Calculated properties

Within r2SCAN + a Boltzmann size-effect model, CaF2-type PtGa₂ ((111) top surface, current in that plane and perpendicular to [10-1], single crystal with fully diffuse surfaces) (remark: not checked against measurements; its bulk resistivity comes from a calculation that missed its lab check) is found to have a thin-film resistivity at 295 K (5 nm thick) of 19.3 μΩ cm, a thin-film resistivity at 295 K (10 nm thick) of 14.8 μΩ cm and a thin-film resistivity at 295 K (20 nm thick) of 12.6 μΩ cm.
Within rev-vdW-DF2, the reaction Ru(cyclo[CH2CHCHCHCHCH])(C6H6)* → Ru(C6H6)* + cyclo[CH2CHCHCHCHCH]* on Ru/Si-terminated CsCl-type RuSi(110) (remark: this method missed its lab check) is found to have an activation barrier from the adsorbed reactant of 1.06 eV.
Within optB88-vdW//r2SCAN+rVV10, the reaction [C6H4N3]* + MoO2Cl2 → Cl* + [C6H4N3]MoO2Cl at a full inhibitor layer of benzotriazole (bound by benzotriazole + OH* → C6H4N3* + H2O; 2.1 per nm²) on a-SiO₂ (4.1 OH/nm²) (1.45 nm² cell) (remark: not checked against measurements; an unconfirmed saddle; one patch of a glass that a learned potential made; the slab has a lower form) is found to have a transition-state energy (relative to the separated reactants) of 0.20 eV and an activation barrier (from the adsorbed state) of 1.34 eV.
tetragonal (P42/nmc) HfO2 with La on 12.5% of the cation sites and compensating vacancies on 3.12% of the O sites, with the dopants clustered on neighbouring sites (stress-free, Hf28La4O62 cell) was studied in r2SCAN meta-GGA (remark: not checked against measurements; the tetragonal cell is distorted, and is tetragonal only on average), where its shortest edge of the pseudocubic cell equals 5.145 Å, its middle edge of the pseudocubic cell equals 5.169 Å and its longest edge of the pseudocubic cell equals 5.231 Å.
Within transition-state theory on optB88-vdW//r2SCAN+rVV10 (no better than guessing on published processes), the initial uptake of RuO4 after the inhibitor thiophene (100 Pa; a layer with a one-molecule gap in each cell wherever it stays) on clean Ru(0001) vs. amorphous SiO₂ with 4.1 OH/nm² (precursor at 10 Pa) (remark: r2SCAN+rVV10 missed its lab check on sticking probabilities; first steps on ideal surfaces, not a film's selectivity; one patch of a glass that a learned potential made; the limits are for a further step that takes 1 s or no time; the slab has a lower form; this approach missed its lab check on selectivity; uptake on Ru(0001) may be too high) is found to have a lower limit of log10 of the uptake rate on Ru(0001) over that on SiO2 (150 °C) of 10.1, a lower limit of log10 of the uptake rate on Ru(0001) over that on SiO2 (250 °C) of 9.0, a lower limit of log10 of the uptake rate on Ru(0001) over that on SiO2 (350 °C) of 8.2, a upper limit of log10 of the uptake rate on Ru(0001) over that on SiO2 (150 °C) of 22.2, a upper limit of log10 of the uptake rate on Ru(0001) over that on SiO2 (250 °C) of 21.1 and a upper limit of log10 of the uptake rate on Ru(0001) over that on SiO2 (350 °C) of 20.3.
An O atom (bonded to 3 In; 2.80 Å from the defect) at an O vacancy holding two H (charge 0; as two H on metals; the missing O was bonded to 2 In and 1 Ga; nearest metals Ga at 1.9 Å, In at 2.0 Å, In at 2.5 Å, Zn at 3.1 Å and Ga at 3.4 Å) in melt-quenched amorphous InGaZnO₄ (quench rate 3 K/ps) was studied in LAK on r2SCAN geometries (remark: such values missed their lab check; a learned potential made the glass), where its quadrupole coupling C_Q of ¹⁷O equals 3.35 MHz.
Within TASK, an O vacancy near the interface of orthorhombic Hf₀.₅Zr₀.₅O₂(100) on amorphous SiO₂ (2.1 Å into the amorphous SiO2 from interface 2, at a site bonded to 2 Si) (remark: one site in one model; one charge is only metastable; the same calculation in HSE06 missed its lab check) is found to have a transition level above valence band of orthorhombic Hf0.5Zr0.5O2 (+1/0) of -0.02 eV.
Within r2SCAN+rVV10, Rh5 on θ-TaN(0001) terminated by a full NH layer in place of the next N (lowest form found, unreacted with the surface) (remark: this method missed its lab check; rests on an intact structure that is metastable against reacting with the surface; the program warned about an electronic state; the slab's magnetism may be an artefact; an idealized termination) is found to have an energy to detach one atom as an isolated adatom of 2.38 eV and an energy to split into adsorbed clusters of 3 and 2 atoms of 3.81 eV.
dissociation of surface-bound cyclo[CH₂CH₂CH₂CH₂CH₂CH₂] into cyclo[CH₂CH₂CH₂CH₂CH₂CH]* and H* on RuAl(100) terminated by Al was studied in harmonic transition-state theory on optB88-vdW//rev-vdW-DF2 (remark: the same calculation in rev-vdW-DF2 missed its lab check on barriers), where its log10 of the forward rate constant in s⁻¹ (200 °C) equals -2.4, its log10 of the forward rate constant in s⁻¹ (300 °C) equals 0.1, its log10 of the forward rate constant in s⁻¹ (400 °C) equals 1.9, its log10 of the backward rate constant in s⁻¹ (300 °C, per site at unit coverages) equals 0.1 and its log10 of the reaction probability per collision from the gas (300 °C) equals -10.6.
Within harmonic transition-state theory on rev-vdW-DF2, N,N'-dimethylacetamidinate (Me-amd) dissociation Al(Me-amd)(CH₃)* → Al(CH₃)* + Me-amd* on Al/Rh-terminated RhAl(110) (Me-amd: N,N'-dimethylacetamidinate) (remark: this method missed its lab check on barriers) is found to have a log10 of the forward rate constant in s⁻¹ (200 °C) of 7.9, a log10 of the forward rate constant in s⁻¹ (300 °C) of 8.6, a log10 of the forward rate constant in s⁻¹ (400 °C) of 9.0 and a log10 of the backward rate constant in s⁻¹ (300 °C, per site at unit coverages) of 9.6.
Within PBE0-D3(BJ)//ωB97X-D3(BJ), gaseous WF3(NH2) (name: amidotrifluorotungsten) (remark: not checked against measurements) is found to have a vertical ionization energy of 8.84 eV, an adiabatic ionization energy of 7.55 eV, a vertical electron affinity of 1.07 eV, an adiabatic electron affinity of 1.37 eV and an anion vertical detachment energy of 1.70 eV.
A vacancy of O next to a vacancy of Si in Si2N2O (Cmc21) (charge 0, spin 1, about C1 symmetry, nucleus: N with 2 Si at 1.70 to 1.71 Å, 3.0 Å from the atom with the most spin) was studied in PBEsol on HSE06 geometries (remark: the ground state is unsure), where its isotropic ¹⁴N hyperfine coupling a equals 19.6 MHz, its axial ¹⁴N hyperfine coupling b (A∥ = a + 2b) equals 13.4 MHz, its quadrupole coupling eQVzz/h of ¹⁴N equals 3.35 MHz and its net spin on the atom (in its Voronoi cell) equals 0.646 electrons.